HSE06 gives HfZr3Cu2 [P4mm] a lowest optical phonon at the zone centre (negative if imaginary) of 67.64 cm⁻¹. HSE06 predicts that NaLi2MoF6 [R-3] has a lowest optical phonon at the zone centre (negative if imaginary) of 105.9 cm⁻¹. MACE-MPA-0 (machine-learned potential) predicts that Cr3Si-type AlMo3 has a lowest optical phonon at the zone centre (negative if imaginary) of 129.4 cm⁻¹. vdW-DF2 gives PdCuGa2 [Fm-3m] a lowest optical phonon at the zone centre (negative if imaginary) of 62.96 cm⁻¹. MACE-MPA-0 (machine-learned potential) gives anti-Ruddlesden-Popper Sr4Sb2O [I4/mmm] a lowest optical phonon at the zone centre (negative if imaginary) of 63.96 cm⁻¹. PET-OMat-S (machine-learned potential) gives Al3Ga2As4P [R3m] a lowest optical phonon at the zone centre (negative if imaginary) of 48.62 cm⁻¹, a mean lattice thermal conductivity at 300 K of 26.67 W/(m K), a lattice thermal conductivity across the c axis at 300 K of 32.26 W/(m K), a lattice thermal conductivity along the c axis at 300 K of 15.48 W/(m K) and a mean lattice thermal conductivity at 300 K with a single isotope of each element of 26.91 W/(m K). MACE-MPA-0 (machine-learned potential) predicts that BiYNa2Se4 [P2/m] (same cell size and shape as Na2AcBiSe4) has a lowest optical phonon at the zone centre (negative if imaginary) of 17.48 cm⁻¹. LDA predicts that Cu2CdSnS2Te2 [Fmm2] has a lowest optical phonon at the zone centre (negative if imaginary) of 44.69 cm⁻¹.